At the PBE level, TiW3 [Fm-3m] (remark: doubtful: it includes the strain energy of another functional's geometry) shows a ΔH_mix from the Im-3m end members W and Ti of -90.30 meV/atom.